DFT results

Cs2PdPoO6 (#164); DFT-r2SCAN; electron effective mass m*: 3.50 m0
Li2PbMnI6 (#146); r2SCAN+U+rVV10; density-of-states mass of conduction electrons: 4.2 m0; effective density of states in the conduction band at 300 K: 2.2e+20 cm^-3; ΔE to next CB (same spin): 0.11 eV; hole mass: 1.9 m0; hole DOS mass mdh: 4.2 m0; Nv at 300 K: 2.2e+20 cm^-3